According to r²SCAN, Ag2ZnSiO4 [Pc] (-3% biaxial strain in the (001) plane) has a strain energy E_s of 7.425 meV/atom and an average in-plane stress (tensile positive) of -2.896 GPa.
At the SCAN level, AuY2LiO2Te2 [P-4m2] (under uniaxial strain of +2.4% in the [100] direction, other dimensions fixed) (remark: doubtful: the cell isn't fully relaxed) shows a strain energy E_s of 5.027 meV/atom and a uniaxial normal stress (compression negative) of 3.290 GPa.
According to HSE06, Ga3Al2AsSb4 [R3m] (-0.8% uniaxial strain along [0001]) has a strain energy E_s of 0.598 meV/atom and a uniaxial normal stress (compression negative) of -0.859 GPa.
At the AM05 level, Al2GaBN4 [I-4] ((001) plane strained biaxially by -3%, remaining dimensions unchanged) shows a strain energy E_s of 30.07 meV/atom and an average in-plane stress (tensile positive) of -17.67 GPa.